DFT results

r2SCAN run on tetragonal SRO (I4/mcm), -2% uniaxial strain along [001] finished: avg. transverse strain εT = 0.630 %
r2SCAN run on Ge3Si (P-4m2), +1.5% uniaxial strain along [001] finished: avg. transverse strain εT = -0.388 %
r2SCAN run on rhombohedral CGe6Si (R3m), +1% uniaxial strain along [0001] finished: avg. transverse strain εT = -0.163 %
r2SCAN run on tetragonal NiRu2W (P4/mmm), +1% uniaxial strain along [001] finished: avg. transverse strain εT = -0.388 %
r2SCAN run on stannite-type Cu2HgS4Sn, +2% uniaxial strain along [110] finished: avg. transverse strain εT = -0.654 %
r2SCAN+rVV10 run on rhombohedral boron nitride, +3% uniaxial strain along [11-20] finished: avg. transverse strain εT = -0.309 %
r2SCAN run on hexagonal tungsten carbide, +0.8% uniaxial strain along [0001] finished: avg. transverse strain εT = -0.139 %
r2SCAN+rVV10 run on alpha-molybdenum ditelluride, -0.5% uniaxial strain along [1-100] finished: avg. transverse strain εT = 0.112 %
r2SCAN run on tetragonal ordered Ga0.2Al0.8N (I4/m), +1% uniaxial strain along [001] finished: avg. transverse strain εT = -0.285 %
r2SCAN+D3(BJ) run on CdI2-type hafnium diselenide, -1% uniaxial strain along [11-20] finished: avg. transverse strain εT = 0.183 %
r2SCAN run on trigonal lanthanum yttrium oxide (P-3m1), -1% uniaxial strain along [0001] finished: avg. transverse strain εT = 0.256 %
r2SCAN run on tetragonal Cd4Se5Sn (I4/mmm), +2% uniaxial strain along [110] finished: avg. transverse strain εT = -0.492 %